DFT results

crystal; space group; theory; remark; calculated energy gap [eV]; measured
SrSi(BO3)2; R-3; hybrid DFT (HSE06); -; 7.52; -
Sc8O7N; R-3m; DFT (r2SCAN); -; 0.00; -
BaTe2; P63/mmc; HSE06+D3; -; 1.79; -
SrAl3Si; I4mm; DFT (r2SCAN); -; 0.00; -
SrBi2Ta2O9; I4/mmm; DFT (r2SCAN); -; 2.70; SrBi2Ta2O9 (Cmc21): band gap = 3.94 eV (photoconductivity)
Ti7GaC8; Fm-3m; DFT (r2SCAN); -; 0.00; -
TbCuTe2; P3m1; hybrid DFT (HSE06); 4f levels left out; 1.05; -
MgHfGa2; P4/mmm; DFT (PBEsol); -; 0.00; -
Mg9Si5; P63/m; hybrid DFT (HSE06); -; 0.17; -
Sb2O(SO4)2; C2/c; hybrid DFT (HSE06); -; 4.59; -
NBrO3; P212121; rev-vdW-DF2; -; 1.89; -
In3Ir5S12; C2/c; hybrid DFT (HSE06); -; 1.54; -
(NH4)2BiTeF3; P3m1; optB86b-vdW; -; 1.56; -
BN; Amm2; hybrid DFT (HSE06); -; 2.69; BN (h-BN, P63/mmc): band gap = 5.9 eV (approximate)
Ca2LuTaN4; P2/c; hybrid DFT (HSE06); -; 1.82; -
Ba4InO; Cmcm; optB86b-vdW; -; 0.00; -
CaSn4Te5; P4/nmm; hybrid DFT (HSE06); -; 0.49; -
Ho5In3Al; P63/mcm; DFT (PBEsol); 4f levels left out; 0.00; -
ThTe2O6; Pbcn; G0W0 with spin-orbit coupling; -; 4.46; -
(SF3)(BF4); Cmc21; hybrid DFT (HSE06); -; 7.75; -
MgAl2SiN4; Pmn21; GW (G0W0@r²SCAN); -; 6.40; -
Zn3In2MoO9; Cmcm; hybrid DFT (HSE06); -; 3.03; -
Ba2ZrSbO6; R3; hybrid DFT (HSE06); -; 3.18; -
ordered Ge0.5Si0.5C; Pmc21; DD-r²SCANH with spin-orbit coupling; -; 3.33; -